First-principles data

With HSEsol, we obtain for orthorhombic intermetallic Ca$_2$CuAu in No. 65 a calculated band gap of 0.00 eV.
Calculations on the monoclinic cesium beryllium chloride CsBeCl$_3$(1 1 0) surface in No. 12 (7.0 Å film) with HSE yield a calculated band gap of 6.38 eV.
Calculations on the trigonal rhodium nickel telluride RhNi$_2$Te$_6$(10$\bar{1}$0) surface in No. 162 (5.8 Å film) with r²SCAN yield a calculated band gap of 0.00 eV.
Calculations on the (110) surface of Sc2Zr3Ni2 in C2/m (9.3 Å film) with HSE yield a calculated band gap of 0.00 eV.
With r²SCAN, we obtain for the (010) surface of GdO2 in C2/m (7.8 Å film) a calculated band gap of 3.21 eV.
With HSE12, we obtain for the monoclinic Pb$_3$Se$_2$Sn$_2$Te$_3$(1 0 0) surface in No. 12 (12.7 Å film) a calculated band gap of 0.75 eV.
With HSE, we obtain for hexagonal intermetallic TiCoSn in No. 194 a calculated band gap of 0.00 eV.
Calculations on the rhombohedral BrCsO$_3$(11$\bar{2}$0) surface in No. 160 (16.1 Å film) with HSE yield a calculated band gap of 6.04 eV.
With HSE, we obtain for MgGa2SiN4 in I-42m a calculated band gap of 4.19 eV.
With HISS+SOC, we obtain for the (110) surface of Ba4P2O in Cmce (6.5 Å film) a calculated band gap of 1.39 eV.
Calculations on tetragonal intermetallic Zr$_2$NbIn in No. 123 with HSE yield a calculated band gap of 0.00 eV.
With HSE, we obtain for a (001) film of TaMo (about 11 Å thick ({110} on the underlying cubic axes), with W for the outermost Ta) a calculated band gap of 0.00 eV.
With GGA-PBEsol, we obtain for monoclinic As$_3$Be$_2$NSi$_2$ in No. 5 a calculated band gap of 0.62 eV.
With HSE12+SOC, we obtain for AgCa2N in Cmcm a calculated band gap of 0.00 eV.
With HSE, we obtain for the tetragonal intermetallic V$_4$WIr$_5$(1 0 1) surface in No. 123 (10.8 Å film) a calculated band gap of 0.00 eV.
Calculations on the (101) surface of TiBi2 in I4/mcm (4.5 Å film) with HSE yield a calculated band gap of 0.00 eV.